First-principles data

## a-InGaZnO4 obtained at a quenching rate of 3 K ps⁻¹, Ga atom (bonded to 4 O; 3.40 Å from the defect) at an O vacancy (charge +2; the missing O was bonded to 1 In, 1 Ga and 1 Zn; nearest metals Ga at 2.2 Å, In at 2.3 Å, Zn at 2.3 Å, Zn at 2.7 Å and Zn at 3.2 Å)
r2SCAN meta-GGA results
remark: not checked against measurements; a learned potential made the glass; without the cell's charged background, about 0.2 eV higher per unit of positive charge; with the core hole its sign may differ
Ga 1s binding energy shift in the initial-state approximation, relative to the Ga mean in the pristine film: 0.09 eV
initial-state Ga 1s core-level binding energy shift relative to the same atom in the defect-free structure: 0.09 eV

## OH-terminated amorphous SiO2 (4.1 OH nm⁻²), reaction [C4H7O2]* + MoO2Cl2 → Cl* + [C4H7O2]MoO2Cl at a full inhibitor layer of butanoic acid (bound by nPrCOOH + OH* → C4H7O2* + H2O; 3.4 per nm²), 1.45 nm² supercell
rev-vdW-DF2//r2SCAN+rVV10 results
remark: not checked against measurements; one patch of a glass that a learned potential made; the slab has a lower form
transition-state level, with the zero of energy at the separated reactants: 1.19 eV
activation energy Ea referenced to the adsorbed state: 1.82 eV
E(adsorbed products) − E(separated reactants): -0.34 eV
overall reaction energy, separated reactants to separated products: 0.52 eV